Simulation summary

r2SCAN+U fit to orders, mean field gives NiKO2 [P212121] (transition: Néel) a mean-field T_N from exchange constants fitted to magnetic orderings of 762 K.

r2SCAN+D4 predicts that H4POCl [Cm] has a computed band gap E_g of 4.0 eV.